Simulation summary

* reaction MoOF4(g) + 19/9 CH3CH(CH3)OH(g) → Mo(s) + 2 CH3C(CH3)O(g) + 1/3 CO2(g) + 4/9 H2O(g) + 4 HF(g): ωB97M-V with measured sublimation enthalpies (remark: this method missed its lab check) ΔrH(298 K) 1.15 eV
* reaction Ru(acac)2(CO)2(g) + 3/2 CH3OH(g) → Ru(s) + Hacac(g) + 3 CH3CHO(g) + 5/2 CO(g), Hacac: acetylacetone (enol), acac: acetylacetonate: CCSD(T) with measured sublimation enthalpies ΔrH(298 K) 2.43 eV
* heterogeneous reaction RhH(CO)4(gas) + 2 O2(gas) → Rh(solid) + 4 CO2(gas) + 1/2 H2(gas): ωB97M-V with measured sublimation enthalpies (remark: this method missed its lab check) ΔrH(298 K) -10.93 eV
* reaction Ir(EtCp)(cod)(g) + 81/4 O2(g) → Ir(s) + 15 CO2(g) + 21/2 H2O(g), cod: 1,5-cyclooctadiene: CCSD(T) with measured sublimation enthalpies ΔrH(298 K) -89.54 eV
* reaction Ti(N(CH3)2)4(g) + 2/3 Si3H8(g) → TiSi2(s) + 4 CH3NCH2(g) + 14/3 H2(g): ωB97M(2) with measured sublimation enthalpies and rev-vdW-DF2's formation energy of the solid (remark: the same calculation in ωB97M-V missed its lab check) ΔrH(298 K) 3.49 eV